| Formula | Symmetry | Functional | Remark | E_f [eV/atom] |
|---|---|---|---|---|
| Ir5CuAl4 | P4/mmm | SCAN | doubtful: it includes the strain energy of another functional's geometry | -0.93 |